First-principles data

RPBE gives cubic Pt (Fm-3m) (pure shear stress on the (110) plane in the [1-10] direction) (remark: the same calculation in r2SCAN missed its lab check; sensitive to the electronic smearing; in r2SCAN an instability sets in before the peak) an ideal shear strength (ISS) taken as the first peak in true stress of 3.69 GPa.
DD-PBE0 on HSE06 geometries predicts that substitutional manganese on the gallium site paired with interstitial nitrogen in gallium nitride GaN (charge +1, spin 2, about Cs symmetry, nucleus: Ga with 4 N at 1.94 to 1.96 Å, 3.17 Å from the atom with the most spin, mean of 2 alike) (remark: a state with opposed spins is lower; not HSE06's ground state; the isotropic part lacks core polarization) has a ⁶⁹Ga isotropic hyperfine coupling of 14.6 MHz and an axial hyperfine coupling constant b of ⁶⁹Ga (with A∥ = a + 2b) of 1.18 MHz.
r2SCAN gives chromium diffusion by exchange with a vacancy in hexagonal titanium aluminum nitride Ti2AlN (P63/mmc) (substituting for Al, as a complex with a vacant Al site) (remark: not checked against measurements) a vacancy–solute binding energy, positive for attraction of 0.01 eV.
r2SCAN on HSE06 geometries gives Cl on C's site next to Ti on Si's site in 4H-SiC (P63mc) (4H polytype, charge 0, spin 1/2, on the quasi-cubic site of C and the quasi-cubic site of Si, about Cs symmetry, nucleus: Cl with 2 Si at 2.22 to 2.24 Å and 1 Ti at 2.41 Å, part of the defect, 2.41 Å from the atom with the most spin) (remark: the ground state is unsure; the isotropic part lacks core polarization; in a test radical the isotropic part was over 25% off the all-electron value) a ³⁵Cl isotropic hyperfine coupling constant of -4.64 MHz and an axial part b of the chlorine-35 hyperfine interaction (where A∥ = a + 2b) of -0.39 MHz.
DD-PBE0 on HSE06 geometries predicts that substitutional titanium on the hafnium site in zircon-type HfO4Si (charge +1, spin 1/2, about C1 symmetry, nucleus: O with 1 Si at 1.65 Å and 2 Hf at 2.17 to 2.26 Å, 2.41 Å from the atom with the most spin) has an isotropic part of the ¹⁷O hyperfine tensor of -35.2 MHz, a ¹⁷O dipolar hyperfine coupling T (A∥ = a_iso + 2T) of -36.0 MHz, a ¹⁷O CQ of 3.03 MHz and an integrated spin magnetization in the atom's Voronoi volume of 0.211 electrons.
B2GP-PLYP-D3(BJ)//ωB97X-D3(BJ) gives the gas-phase dissociative electron attachment e⁻ + SbH(tBu)2 → Sb(tBu)2 + H⁻ (remark: not checked against measurements) a thermodynamic threshold (T = 0 K) of 2.25 eV.
LAK on r2SCAN geometries predicts that a Zn atom (neighbours O at 1.94, 1.97, 1.97 and 2.34 Å; nearest metal Ga at 2.98 Å; 3.84 Å from the defect) at an O vacancy (charge +1; the missing O was bonded to 2 Ga and 1 Zn; nearest metals Ga at 1.7 Å, Zn at 2.3 Å, Ga at 3.1 Å, Ga at 3.3 Å and Ga at 3.4 Å) in amorphous Ga-Zn-O with Ga:Zn = 2:1 (remark: not checked against measurements; a learned potential made the glass; it may ionize in a larger cell; the isotropic part lacks core polarization; this form is never the stable one in HSE06) has a contact hyperfine coupling to the Zn-67 nucleus of 20.8 MHz, a smallest-magnitude principal value of the ⁶⁷Zn hyperfine tensor of 19.9 MHz, an intermediate-magnitude ⁶⁷Zn A-tensor principal component of 20.5 MHz and a principal ⁶⁷Zn HFCC (largest in magnitude) of 22.0 MHz.
HSE06 on r2SCAN geometries gives an In atom (bonded to 6 O; 2.95 Å from the defect) at an O vacancy holding one H (charge -1; as H on metal; the missing O was bonded to 4 In; nearest metals In at 1.6 Å, In at 2.0 Å, In at 2.3 Å, In at 2.7 Å and In at 3.8 Å) in amorphous mixed oxide of indium, gallium and zinc in the atomic proportions 4:1:1 (remark: such values missed their lab check, which had only other elements; a learned potential made the glass; it may ionize in a larger cell; metals trap two of the electrons, and in HSE06 such forms are almost never as stable as charge +1) a C_Q(¹¹⁵In) of -161 MHz.
binary-encounter-Bethe (BEB) theory on G0W0 levels//ωB97X-D3(BJ) gives gaseous BF(OH2) (name: aquafluoroboron) (remark: not checked against measurements) an electron energy at the peak of the ionisation cross section of 90 eV.
r2SCAN gives a single interstitial Pt atom in a-W36Si14N50 (seeded in the largest open-volume sites and relaxed, site-averaged) (remark: not checked against measurements; a learned potential made the glass; the glass settled further at some sites) a solution energy relative to bulk Pt of 0.52 eV.
r2SCAN on HSE06 geometries gives substitutional lutetium on the hafnium site in polar orthorhombic HfO2 (Pca21) (charge 0, spin 1/2, about C1 symmetry, nucleus: O with 2 Hf at 2.03 to 2.14 Å and 1 Lu at 2.43 Å, 2.34 Å from the atom with the most spin) (remark: a lower, rearranged state exists; the defect's images may have set the spin's place; the electron may be partly the host's own; in a test radical the isotropic part was over 25% off the all-electron value) an isotropic part of the ¹⁷O hyperfine tensor of -58.8 MHz and a ¹⁷O dipolar hyperfine coupling T (A∥ = a_iso + 2T) of -62.8 MHz.
LAK ΔSCF on r2SCAN geometries predicts that an O atom (neighbours Ga at 1.83 Å (which has 4 O), Ga at 1.95 Å (5 O), In at 2.07 Å (4 O); 2.74 Å from the defect) at an O vacancy (charge +2; the missing O was bonded to 1 In and 2 Ga; nearest metals Ga at 2.2 Å, Ga at 2.4 Å, Ga at 2.8 Å, Ga at 2.8 Å and In at 2.9 Å) in amorphous In-Ga oxide (In:Ga = 1:5) (remark: not checked against measurements; a learned potential made the glass; without the cell's charged background, about 0.2 eV higher per unit of positive charge) has a XPS chemical shift ΔEb of the O 1s level relative to its mean in the defect-free film of 0.45 eV.
ωB97X-D3(BJ) predicts that the transition state for the gas-phase protolysis reaction SiH2Cl2 + CH3C(O)OH → SiHCl2OC(CH3)(O) + H2 (reaction path with spin multiplicity 1) has a r(Si–H) for the bond being broken of 1.65 Å, a Mayer bond order of the breaking Si–H bond of 0.53, a r(H–O) for the bond being broken of 1.20 Å, a Mayer bond order of the breaking H–O bond of 0.46, a r(Si–O) for the bond being formed of 1.78 Å and a Mayer bond order of the forming Si-O bond of 0.85.
HSE06 predicts that substitutional beryllium on the aluminum site paired with the nitrogen vacancy in aluminum nitride AlN (charge +1, spin 1/2, about Cs symmetry, nucleus: N with 4 Al at 1.85 to 1.91 Å, 1.85 Å from the atom with the most spin, mean of 2 alike) has a smallest-magnitude principal value of the ¹⁴N hyperfine tensor of 4.18 MHz, a ¹⁴N HFC principal value Aii (second largest in magnitude) of 4.25 MHz, a largest-magnitude principal component of the nitrogen-14 hyperfine interaction of 8.61 MHz and a core-polarization contribution to the ¹⁴N isotropic hyperfine coupling constant of -1.27 MHz.
DD-PBE0 on HSE06 geometries gives substitutional calcium on the gallium site paired with substitutional lithium on the gallium site in β-Ga2O3 (charge state 0, total spin 1/2, Ga sites with CN = 4 (avg. Ga–O 1.84 Å) and CN = 6 (avg. 2.00 Å), point group ≈ C1) an integrated spin density summed over all Ca sites of 0.00 electrons, an integrated spin density summed over all Ga sites of 0.00 electrons, an integrated spin density summed over all Li sites of 0.00 electrons and an integrated spin density summed over all O sites of 1.00 electrons.
RPBE//rev-vdW-DF2 gives adsorbed Ti(CH3)Cl3 + adsorbed H → adsorbed Ti(CH3)Cl2 + adsorbed HCl on Al-terminated Al3Ti(110) (remark: this method puts whole depositions too far uphill) a reaction energy relative to isolated adsorbed species, without coadsorbate interactions of 1.31 eV.
optB86b-vdW on r2SCAN geometries gives iridium diffusion by exchange with a vacancy in cubic intermetallic RuTi (Pm-3m) (Ru-substitutional, in a pair with V_Ru, rich limits at Δμi = 0 or zero vacancy formation energy, whichever is reached first, without other compounds) (remark: the same calculation in r2SCAN missed its lab check; an upper bound; diffusion in real samples may be far faster) a diffusion activation energy at the equilibrium vacancy concentration under Ru-rich conditions of 6.98 eV and a diffusion activation energy at the equilibrium vacancy concentration under Ti-rich conditions of 5.45 eV.
HSE06 gives substitutional nitrogen on the oxygen site paired with substitutional silicon on the lanthanum site in hexagonal La2O3 (P-3m1) (charge +1, spin 1/2, on the O site with 6 La at a mean 2.73 Å, about Cs symmetry, nucleus: O with 4 La at 2.35 to 2.49 Å, 4.73 Å from the atom with the most spin) (remark: this charge is never the stable one) a site-projected net spin of p character (PAW sphere) of 0.016 electrons.
HSE06 gives wurtzite ZnS with Mg on 4.17% of the cation sites (stress-free, one quasi-random Zn46Mg2S48 cell) (remark: not checked against measurements) a squared thickness-mode coupling factor k_t² of 0.3 %.
r2SCAN gives Pd_{i} diffusion in hexagonal Ti (P63/mmc) a Pd magnetic moment in the lowest-energy configuration of 0 μ_B, a relaxation volume in the lowest-energy state of 16.9 Å3 and a shortest Pd-Ti distance in the lowest-energy state of 2.35 Å.
RPBE on r2SCAN+rVV10 geometries predicts that a shorted capacitor of polar (Pca21) ZrO2 (001) between W(110) electrodes (10 cation planes thick, bcc W strained to fit the film, abrupt single-domain model, polarization counted from cubic fluorite) (remark: the same calculation in r2SCAN+rVV10 missed its lab check; includes any change in the interface's bonding) has a change in the interfacial barrier EC − EF on ferroelectric switching (P away from minus toward the electrode) of -0.28 eV.
HSE06-D3(BJ)//r2SCAN+rVV10 gives the ligand transfer F* + SiHCl(CH3)2 → Cl* + SiHF(CH3)2, which hands Cl to a top Al atom (originally bonded to 6 F) on six-coordinate site of α-AlF3(01-12) (cell area 1.92 nm²) (remark: r2SCAN+rVV10 missed its lab check on barriers; a lower path may exist; a more strongly bound state lies off this path; the barrier may be largely the molecule's release from another site; the saddle may be that of another motion) a max_(i<j) (Ej − Ei) along the reaction path, including desorption of 1.46 eV.
rev-vdW-DF2 gives the reaction Ru(Me-amd)2(CO)2* → Ru(Me-amd)2(CO)* + CO* on Ru(10-15) precovered with 1.8 Me-amd per nm² (1.69 nm² cell, Me-amd: N,N'-dimethylacetamidinate) (remark: this method missed its lab check on clean surfaces' barriers; any barrier to entering the layer is left out) a transition-state energy referenced to the vapour-phase reactant of -3.54 eV.
RPBE gives In diffusion along the coincidence interface of Ir(111) with Ti-terminated TiN(111) (matched at 16:13 surface cells, rotated by 13.9°, TiN strained by 0.8% and 0.8%) (remark: the same calculation in r2SCAN missed its lab check; an idealized interface) an energy of In in the substitutional position above its ground-state configuration there of 0.00 eV.